4H-SiC [P63mc], S_C defect, on the 2b site with 4 Si neighbours at a mean 1.88 Å
functional: DFT-HSE06
remark: this charge state isn't settled
distance from the S atom to its nearest neighbour, Si (charge 0): 2.16 Å
displacement of the S atom from the lattice site (charge 0): 0.07 Å

HfSiO4 [I41/amd], S on O's site
functional: DFT-HSE06
distance from the S atom to its nearest neighbour, Si (charge -2): 2.34 Å
displacement of the S atom from the lattice site (charge -2): 0.27 Å